Simulation summary

compound, symmetry, method, result
Ir4FeRu, "Pmmm, no. 47", PBEsol+SOC, magnetization M 0.32 μB per atom
AlCu9NiCo, "P3m1, no. 156", BLYP, DOS near E_F (about ±0.4 eV) 0.585 states/eV per atom; spin polarization ratio near the Fermi energy -34.57 %; largest local spin magnetic moment μ_spin 1.257 μB